Calculated properties

* MoFe2ZnN (space group P4/mmm): r2SCAN meta-GGA electrons per atom (filled shells, Mo 4d) 5.5, band centre from the Fermi level (filled shells, Mo 4d) -2.83 eV, electrons per atom (filled shells, Fe 3d) 6.7, band centre from the Fermi level (filled shells, Fe 3d) -2.95 eV, electrons per atom (filled shells, Zn 3d) 9.9, band centre from the Fermi level (filled shells, Zn 3d) -7.45 eV
* tetragonal CuHfSiAs (space group P4/nmm): r2SCAN meta-GGA electrons per atom (filled shells, Hf 5d) 3.2, band centre from the Fermi level (filled shells, Hf 5d) -3.40 eV, electrons per atom (filled shells, Cu 3d) 9.7, band centre from the Fermi level (filled shells, Cu 3d) -3.75 eV, electrons per atom (filled shells, Si 3p) 2.8, band centre from the Fermi level (filled shells, Si 3p) -4.00 eV
* monoclinic LaNi₃CuZn intermetallic (space group P2/m): r2SCAN meta-GGA electrons per atom (filled shells, La 5d) 2.6, band centre from the Fermi level (filled shells, La 5d) -2.88 eV, electrons per atom (filled shells, La 4f) 0.2, band centre from the Fermi level (filled shells, La 4f) -1.92 eV, electrons per atom (filled shells, Ni 3d) 8.9, band centre from the Fermi level (filled shells, Ni 3d) -1.75 eV
* C8H17ClF2N3O2P (space group P-1): r2SCAN+rVV10 electrons per atom (filled shells, F 2p) 5.1, band centre from the valence band top (filled shells, F 2p) -6.03 eV
* rhombohedral Zr₂V₁₇ intermetallic (space group R3̄m): r2SCAN meta-GGA electrons per atom (filled shells, Zr 4d) 3.1, band centre from the Fermi level (filled shells, Zr 4d) -1.44 eV, electrons per atom (filled shells, V 3d) 4.0, band centre from the Fermi level (filled shells, V 3d) -1.38 eV
* Sc2Ni17 (space group R-3m): r2SCAN meta-GGA electrons per atom (filled shells, Sc 3d) 1.8, band centre from the Fermi level (filled shells, Sc 3d) -2.55 eV, electrons per atom (filled shells, Ni 3d) 8.8, band centre from the Fermi level (filled shells, Ni 3d) -2.21 eV
* monoclinic sodium yttrium bismuth telluride (Na₃YBi₂Te₆) (space group C2/m): r2SCAN+rVV10 electrons per atom (filled shells, Te 5p) 4.7, band centre from the valence band top (filled shells, Te 5p) -1.63 eV
* tetragonal La₂Pt₃GaSn₄ intermetallic (space group P4̄m2): r2SCAN meta-GGA electrons per atom (filled shells, Ga 4s) 1.2, band centre from the Fermi level (filled shells, Ga 4s) -6.61 eV, electrons per atom (filled shells, Ga 4p) 2.1, band centre from the Fermi level (filled shells, Ga 4p) -3.95 eV, electrons per atom (filled shells, Sn 5s) 1.3, band centre from the Fermi level (filled shells, Sn 5s) -8.03 eV
* triclinic HgSe₂·2NH₃ (space group P1̄): r2SCAN+rVV10 electrons per atom (filled shells, Se 4p) 4.4, band centre from the valence band top (filled shells, Se 4p) -2.75 eV
* C6N3S2F8 (space group P-1): r2SCAN+rVV10 electrons per atom (filled shells, C 2p) 1.7, band centre from the valence band top (filled shells, C 2p) -8.23 eV, electrons per atom (filled shells, N 2p) 3.3, band centre from the valence band top (filled shells, N 2p) -4.99 eV, electrons per atom (filled shells, S 3p) 3.5, band centre from the valence band top (filled shells, S 3p) -4.74 eV
* triclinic CuC₃N₃H₄Br (space group P1̄): r2SCAN+rVV10 electrons per atom (filled shells, Cu 3d) 9.8, band centre from the valence band top (filled shells, Cu 3d) -0.79 eV, electrons per atom (filled shells, C 2p) 2.3, band centre from the valence band top (filled shells, C 2p) -7.07 eV, electrons per atom (filled shells, N 2p) 2.8, band centre from the valence band top (filled shells, N 2p) -6.17 eV
* orthorhombic ordered Sr₀.₅Ca₀.₅Si (space group Amm2): r2SCAN meta-GGA electrons per atom (filled shells, Si 3p) 3.6, band centre from the Fermi level (filled shells, Si 3p) -2.69 eV
* filled skutterudite Pt₄EuGe₁₂: r2SCAN meta-GGA electrons per atom (filled shells, Eu 5d) 1.8, band centre from the Fermi level (filled shells, Eu 5d) -3.65 eV, electrons per atom (filled shells, Eu 4f) 6.8, band centre from the Fermi level (filled shells, Eu 4f) -0.51 eV, electrons per atom (filled shells, Pt 5d) 8.9, band centre from the Fermi level (filled shells, Pt 5d) -3.87 eV
* monoclinic strontium palladium copper silicide (Sr₂Pd₆CuSi) (space group C2/m): r2SCAN meta-GGA electrons per atom (filled shells, Pd 4d) 9.5, band centre from the Fermi level (filled shells, Pd 4d) -2.76 eV, electrons per atom (filled shells, Cu 3d) 9.8, band centre from the Fermi level (filled shells, Cu 3d) -2.40 eV, electrons per atom (filled shells, Si 3p) 2.7, band centre from the Fermi level (filled shells, Si 3p) -3.82 eV
* tetragonal Ba₂Pt₄CuZn₃ intermetallic (space group P4̄m2): r2SCAN meta-GGA electrons per atom (filled shells, Ba 5p) 6.0, band centre from the Fermi level (filled shells, Ba 5p) -13.08 eV, electrons per atom (filled shells, Pt 5d) 9.4, band centre from the Fermi level (filled shells, Pt 5d) -2.82 eV, electrons per atom (filled shells, Cu 3d) 9.8, band centre from the Fermi level (filled shells, Cu 3d) -2.20 eV
* tetragonal strontium palladium tin silicide (SrPdSnSi₂) (space group I4mm): r2SCAN meta-GGA electrons per atom (filled shells, Pd 4d) 9.3, band centre from the Fermi level (filled shells, Pd 4d) -4.10 eV, electrons per atom (filled shells, Sn 5s) 1.5, band centre from the Fermi level (filled shells, Sn 5s) -7.62 eV, electrons per atom (filled shells, Sn 5p) 2.9, band centre from the Fermi level (filled shells, Sn 5p) -3.31 eV
* tetragonal Mn₂CuGa₄ intermetallic (space group I4/mmm): r2SCAN meta-GGA electrons per atom (filled shells, Mn 3d) 5.8, band centre from the Fermi level (filled shells, Mn 3d) -2.70 eV, electrons per atom (filled shells, Cu 3d) 9.7, band centre from the Fermi level (filled shells, Cu 3d) -3.72 eV, electrons per atom (filled shells, Ga 4s) 1.2, band centre from the Fermi level (filled shells, Ga 4s) -7.03 eV
* trigonal gallium iridium oxide (GaIr₂O₆) (space group P321): r2SCAN meta-GGA electrons per atom (filled shells, O 2p) 4.8, band centre from the Fermi level (filled shells, O 2p) -4.60 eV
* CH2ClF (space group P21): r2SCAN+rVV10 electrons per atom (filled shells, F 2p) 5.4, band centre from the valence band top (filled shells, F 2p) -4.15 eV
* rhombohedral potassium ruthenium tungsten oxide (K₂RuW₃O₁₂) (space group R3̄m): r2SCAN meta-GGA electrons per atom (filled shells, K 3p) 6.0, band centre from the valence band top (filled shells, K 3p) -14.24 eV, electrons per atom (filled shells, Ru 4d) 5.7, band centre from the valence band top (filled shells, Ru 4d) -4.16 eV, electrons per atom (filled shells, W 5d) 3.1, band centre from the valence band top (filled shells, W 5d) -6.33 eV
* C6H6CuN2O4 (space group C2/c): r2SCAN+rVV10 electrons per atom (filled shells, Cu 3d) 9.3, band centre from the valence band top (filled shells, Cu 3d) -2.05 eV, electrons per atom (filled shells, C 2p) 2.3, band centre from the valence band top (filled shells, C 2p) -6.03 eV, electrons per atom (filled shells, O 2p) 4.8, band centre from the valence band top (filled shells, O 2p) -3.70 eV
* monoclinic potassium beryllium fluoride (K₄BeF₆) (space group Cc): r2SCAN meta-GGA electrons per atom (filled shells, K 3p) 6.0, band centre from the valence band top (filled shells, K 3p) -10.24 eV, electrons per atom (filled shells, F 2p) 5.8, band centre from the valence band top (filled shells, F 2p) -1.52 eV
* RbVS3 (space group Cmc21): r2SCAN+rVV10 electrons per atom (filled shells, Rb 4p) 6.0, band centre from the valence band top (filled shells, Rb 4p) -10.11 eV, electrons per atom (filled shells, V 3d) 3.7, band centre from the valence band top (filled shells, V 3d) -2.82 eV, electrons per atom (filled shells, S 3p) 4.6, band centre from the valence band top (filled shells, S 3p) -2.33 eV
* monoclinic calcium gold nitride (Ca₆AuN₃) (space group P2₁/m): r2SCAN meta-GGA electrons per atom (filled shells, Au 5d) 9.9, band centre from the Fermi level (filled shells, Au 5d) -4.40 eV, electrons per atom (filled shells, N 2p) 4.9, band centre from the Fermi level (filled shells, N 2p) -2.28 eV
* tetragonal La₂ScPd₄Sn₃ intermetallic (space group P4̄m2): r2SCAN meta-GGA electrons per atom (filled shells, La 5d) 2.0, band centre from the Fermi level (filled shells, La 5d) -2.00 eV, electrons per atom (filled shells, La 4f) 0.1, band centre from the Fermi level (filled shells, La 4f) -1.73 eV, electrons per atom (filled shells, Sc 3d) 1.7, band centre from the Fermi level (filled shells, Sc 3d) -2.07 eV
* orthorhombic HgCuSeCl (space group Pbam): r2SCAN meta-GGA electrons per atom (filled shells, Cu 3d) 9.8, band centre from the valence band top (filled shells, Cu 3d) -1.68 eV, electrons per atom (filled shells, Hg 5d) 9.9, band centre from the valence band top (filled shells, Hg 5d) -7.17 eV, electrons per atom (filled shells, Se 4p) 4.8, band centre from the valence band top (filled shells, Se 4p) -3.89 eV
* orthorhombic Co₂Ga intermetallic (space group Pnma): r2SCAN meta-GGA electrons per atom (filled shells, Co 3d) 7.8, band centre from the Fermi level (filled shells, Co 3d) -2.60 eV, electrons per atom (filled shells, Ga 4s) 1.2, band centre from the Fermi level (filled shells, Ga 4s) -7.76 eV, electrons per atom (filled shells, Ga 4p) 2.6, band centre from the Fermi level (filled shells, Ga 4p) -4.40 eV
* orthorhombic barium rhodium antimonide (BaRh₅Sb₃) (space group Cmcm): r2SCAN meta-GGA electrons per atom (filled shells, Sb 5p) 3.4, band centre from the Fermi level (filled shells, Sb 5p) -3.97 eV
* monoclinic barium gold antimonide (Ba₆Au₃Sb) (space group P2₁/m): r2SCAN meta-GGA electrons per atom (filled shells, Sb 5p) 4.9, band centre from the Fermi level (filled shells, Sb 5p) -1.88 eV
* trigonal rubidium protactinium uranium oxide (Rb₃PaU₂O₉) (space group P3̄m1): r2SCAN meta-GGA electrons per atom (filled shells, U 6d) 1.6, band centre from the valence band top (filled shells, U 6d) -4.34 eV, electrons per atom (filled shells, U 5f) 2.6, band centre from the valence band top (filled shells, U 5f) -1.97 eV, electrons per atom (filled shells, O 2p) 4.7, band centre from the valence band top (filled shells, O 2p) -3.37 eV
* monoclinic C₄H₁₀Cl₂S₂Zn (space group P2₁/c): r2SCAN+rVV10 electrons per atom (filled shells, Zn 3d) 10, band centre from the valence band top (filled shells, Zn 3d) -5.24 eV, electrons per atom (filled shells, C 2p) 3.4, electrons per atom (filled shells, H 1s) 0.7, band centre from the valence band top (filled shells, H 1s) -5.35 eV, electrons per atom (filled shells, S 3p) 4.2
* triclinic C₈H₆F₃NO (space group P1̄): r2SCAN+rVV10 electrons per atom (filled shells, C 2p) 2.5, band centre from the valence band top (filled shells, C 2p) -4.54 eV, electrons per atom (filled shells, H 1s) 0.6, band centre from the valence band top (filled shells, H 1s) -5.73 eV, electrons per atom (filled shells, O 2p) 4.7, band centre from the valence band top (filled shells, O 2p) -2.45 eV